## free-standing (100) slab of nonpolar orthorhombic (Pbcn) ZrO2 with 6 cation layers, hkl for a 5.0 × 5.6 × 5.2 Å cell, ε_biax = +1.5%, bare
r2SCAN on r2SCAN+rVV10 geometries results
remark: not checked against measurements; the Pbcn crystal isn't quite a minimum
specific surface energy (mean of both faces, relative to the equally strained crystal): 1.91 J/m2
total energy referenced to the zero-strain bulk monoclinic phase (space group P21/c): 717.9 meV per cation
vacuum-level difference ΔE_vac between the two sides (absolute value): 0.00 eV

## Pca2_1 HfO2 (001) slab in vacuum (6 cation layers), polar axis ∥ c, O→N substitution on the (+) face and H⁺ added on the (−) face, 1 each per cell (26 Å²)
one-shot HSE06 on r2SCAN+rVV10 orbitals and geometries results
remark: not checked against measurements
specific surface energy (mean of both faces, relative to the crystal and free NH3 and H2O at 0 K): 2.33 J/m2
relative energy ΔE with the bulk m-phase (P21/c) and isolated NH3 and H2O at 0 K as reference states: 707.7 meV per cation
E_rel of the parent crystal (reference: bulk monoclinic P21/c): 71.9 meV per cation